{"compound": "a shorted capacitor of wurtzite Al0.67Sc0.33N (0001) between Mo(110) electrodes", "system": "8 cation planes thick, ordered alloy with zigzag chains of the rarer cation, bcc Mo strained to fit the film, single domain, with Mg in place of all the outermost cations at its top interface, polarized toward the top interface", "method": "r²SCAN+rVV10", "remark": "not checked against measurements; an interface reacted", "Pz(mid-film structure) − Pz(layered hexagonal) at zero field [μC/cm²]": 105.2, "D-field in the middle of the film [μC/cm²]": 105.7, "out-of-plane strain at the film center relative to bulk with the same in-plane lattice parameters [%]": 0.1}
{"compound": "a 6-atom Zn cluster on monolayer 1T-PtSe2", "system": "lowest form found, unreacted with the surface", "method": "r²SCAN+rVV10", "remark": "this method missed its lab check; a larger cell may hold a lower, longer shape; the flat form isn't level", "energy gain per atom on clustering of isolated adatoms (positive if clustering is favourable) [eV]": 0.41, "detachment energy of one atom to an isolated adatom [eV]": 0.63, "energy per atom relative to the bulk metal [eV]": 0.94, "energy released per atom on forming the adsorbed cluster from free gas-phase atoms (positive if exothermic) [eV]": 0.74, "reaction energy for dissociation into adsorbed fragments of 4 and 2 atoms [eV]": 0.97, "reaction energy for dissociation into adsorbed fragments of 3 and 3 atoms [eV]": 1.05}
{"compound": "rutile TiO2 with 1 Pb for Ti and 2 Ta for Ti in 16 formula units", "system": "lowest arrangement found, stress-free, space group P1, the ideal rutile cell's axes a ≤ b", "method": "r²SCAN+rVV10", "remark": "not checked against measurements; the rutile cell can't hold a distortion that may lower it", "cell length a [angstrom]": 4.651, "b lattice parameter [angstrom]": 4.656, "c lattice parameter [angstrom]": 3.020, "formula unit volume Vfu [Å³]": 32.70, "maximum lattice angle deviation from 90° [deg]": 1.0}
{"compound": "gas-phase dissociation LaEt2(OH) → LaEt(OH) + C2H5", "method": "PBE0-D3(BJ)//ωB97X-D3(BJ)", "remark": "not checked against measurements", "bond dissociation energy (BDE) at 0 K [eV]": 2.43}
{"compound": "gas-phase oxidative addition of HF to W(CO)5 to form WHF(CO)5", "method": "ωB97M-V//ωB97X-D3(BJ)", "Eckart tunnelling factor κ at 100 °C for the highest TS": 2.9, "Eckart tunnelling factor κ at 200 °C for the highest TS": 1.9, "Eckart tunnelling factor κ at 300 °C for the highest TS": 1.5, "Eckart tunnelling factor κ at 400 °C for the highest TS": 1.4}
{"compound": "Cl dopant at the O site of amorphous Ga-Zn-O with cation ratio Ga:Zn = 1:5", "system": "at an O site with original Zn–O bond lengths of 1.82, 2.05, 2.12 and 2.18 Å", "method": "r2SCAN", "remark": "a learned potential made the glass; not checked against measurements; one site in one model; one of its charges may have a lower form; includes a lasting rearrangement of the glass; in a larger cell the conduction band may take its electrons", "(−1/+1) CTL below the CBM [eV]": -0.89}
{"compound": "amorphous GaZnO_x (Ga/Zn = 1/2)", "system": "O atom (bonded to 2 Ga and 2 Zn; 2.52 Å from the defect) at an O vacancy with one H 3.9 Å away (charge -1; as H on metal; the missing O was bonded to 1 Ga and 3 Zn; the metals nearest to the vacant site are Zn at 1.5 Å, Zn at 1.6 Å, Zn at 1.8 Å, Zn at 2.0 Å and Zn at 3.3 Å)", "method": "r2SCAN", "remark": "such values missed their lab check; a learned potential made the glass; metals trap two of the electrons, and in HSE06 such forms are almost never as stable as charge +1", "¹⁷O quadrupolar coupling constant C_Q [MHz]": -2.82, "quadrupolar asymmetry parameter ηQ": 0.57}
{"compound": "Ni(CO)(PF3) → Ni(PF3) + CO (gas phase)", "method": "CCSD(T)//ωB97X-D3(BJ)", "remark": "not checked against measurements; some of this molecule's thresholds have a large triples correction", "bond dissociation energy (BDE) at 0 K [eV]": 1.84}
{"compound": "Ge dangling-bond defect of the Ge_2O≡Ge type near the interface of HfO2 on Ge(001)", "system": "0.4 Å into the Ge from interface 2, the lower (001) face of Ge against HfO2, total charge 0, reaction: among the atoms of Ge-H + HF, a step that breaks Ge-H, O-Hf, Hf-O, O-H and Hf-F and forms Ge-F, Hf-O and H-H", "method": "r2SCAN", "remark": "one path at one site in one model; a more direct path may be much lower; an end point may not be fully relaxed; may include a change elsewhere in the stack; more than one step, with one saddle converged; not checked against measurements", "saddle-point energy measured from the neutral passivated site and a gas-phase HF molecule at infinite separation [eV]": 0.16}
{"compound": "the reaction Si2H6* + F* → SiH3SiH2* + HF* on Si-terminated TaSi2(10-12) precovered with 15.7 F per nm²", "system": "1.53 nm² cell", "method": "optB88-vdW//rev-vdW-DF2", "remark": "the same calculation in rev-vdW-DF2 missed its lab check on clean surfaces' barriers; the surface itself rearranges; the layer rearranges into a lower form than its reference; it may split as it lands; the layer rearranges into a higher form than its reference, and a lower one may exist; the layer has a lower arrangement that the search missed; the search may have missed a lower arrangement of the layer; may include a further rebuilding of the surface", "Ea relative to separately adsorbed reactants [eV]": 3.13}
{"compound": "m-ZrO2", "system": "Sr_Zr-Si_Zr pair, charge -1, spin 1/2, about C1 symmetry, nucleus: Zr with 7 O at 2.08 to 2.27 Å, 2.27 Å from the atom with the most spin", "method": "HSE06", "remark": "this charge is never the stable one; the isotropic part lacks core polarization", "anisotropic component (A∥ − A_iso)/2 of the ⁹¹Zr hyperfine tensor [MHz]": -0.41}
{"compound": "diamond cubic Si", "system": "Li_i-Pt_Si pair, spin-polarized, total moment 1 μB at charge state 0 and 2 μB at charge state -1", "method": "HSE06", "remark": "the spin is unsure; from an extrapolated curve; such barriers missed their lab check, and real ones can be far lower", "classical thermal barrier for hole capture from the 1D configuration-coordinate model, starting charge state -1 [eV]": 1.03}